Computed values

tetragonal Ce3N6Ta2 [I4/mmm] / r2SCAN / energy of formation: -1.62 eV/atom
tetragonal Hg4O4Si [I4_1/a] / r2SCAN+rVV10 / energy of formation: -1.14 eV/atom